methylated a-SiO2 (SiOCH model) with 2.8 Si-CH3 and 1.4 OH per nm², reaction O-H* + HfCl4 → O-HfCl3* + HCl, A = 1.45 nm² per cell | r²SCAN+rVV10 (remark: one patch of a glass that a learned potential made; the slab may have a lower form) | Bader charge on the reacting O atom in the transition state -1.47 e | Bader charge on the reacting H atom in the transition state 0.49 e | Bader charge on the reacting Hf atom in the transition state 2.49 e | Bader charge on the reacting Cl atom in the transition state -0.54 e